Simulation summary

We ran r²SCAN on the (010) surface plane of Rh8Sr3B6 (Fmmm) and found that its surface energy σ is 1.70 J m⁻².